Computed values

compound & symmetry & system & theory & remark & result \\
\hline
cubic Li3Sb (lithium antimonide) & Fm-3m & neutral point defect V_{Sb}, 64-atom supercell & r2SCAN+D3(BJ) & doubtful & net spin magnetic moment per cell 0.499 μB; max. atomic spin moment ms 0.009 μB \\
rhombohedral indium gallium phosphide (In2Ga3P5) & R3m & (11-20) surface, 7.9 Å thick & rSCAN & doubtful: it includes the strain energy of another functional's geometry & γ_surf 0.7 J m⁻² \\
trigonal hafnium zirconium selenide (Hf3Zr2Se10) & P-3m1 & neutral point defect V_{Hf} (site 1 of 2), 45-atom cell, μi = μi(pure element) & PBE+D3(BJ) & - & ΔEf 7.2 eV \\
tetragonal Si3GeSn2 & I-4m2 & - & PBEsol & - & cell length a 4.134 Å; length of lattice vector c 17.53 Å; crystallographic density Dx 4.370 g cm⁻³; average nearest-neighbor distance ⟨dNN⟩ 2.512 Å; shortest distance between non-H atoms 2.454 Å \\